DFT results

[PBEsol] Fr2Cu2TiTe4 (C222): K0 = 27 GPa
[PBEsol] NaSnAs (P3m1): K0 = 29 GPa
[SevenNet-l3i5 (machine-learned potential)] MgSc2O (R3m): K0 = 111 GPa
[PBEsol] TiNbAl6 (C2/m): K0 = 122 GPa
[PBEsol] HfNi2Si2 (Fmmm): K0 = 192 GPa
[LDA] CsScS2 (P-3m1): K0 = 60 GPa
[PBEsol] GaAlB2N4 (R3m): K0 = 252 GPa
[HSE06] PdNiGaAl (P4mm): K0 = 165 GPa
[MACE-MPA-0 (machine-learned potential)] HfTi3Ga2 (P-3m1): K0 = 129 GPa
[MACE-MPA-0 (machine-learned potential)] RhNiCuAl3 (Amm2): K0 = 147 GPa
[HSE06] BaSrAu2 (P4/mmm): K0 = 35 GPa
[PBEsol] GeSiO4 (Cmmm): K0 = 262 GPa
[PET-MAD-S 1.6 (machine-learned potential)] In3Al3P5Sb (P3m1): K0 = 67 GPa
[WC] NaGeSb (P3m1): K0 = 30 GPa
[PBEsol] Hf3TaN (Pm-3m): K0 = 182 GPa
[MACE-MPA-0 (machine-learned potential)] RuCuAl4 (R-3m): K0 = 101 GPa
[PBE0-1/3+SOC] Mg3Te2Cl2 (I213): K0 = 34 GPa
[PET-OMAD-S (machine-learned potential)] Zr4SnC2As (P-6m2): K0 = 138 GPa
[PBEsol] AlGeO3 (P-31m): K0 = 136 GPa
[PBEsol] Ga5Al3P8 (P3m1): K0 = 86 GPa
[PET-OMAD-S (machine-learned potential)] Ti2Zn2InGa (P-6m2): K0 = 108 GPa
[PET-OMAD-S (machine-learned potential)] ZrVMo (P3m1): K0 = 150 GPa
[SevenNet-l3i5 (machine-learned potential)] Y3SiC (Pm-3m): K0 = 83 GPa
[PBEsol] Mg2BN2Cl (C2/c): K0 = 70 GPa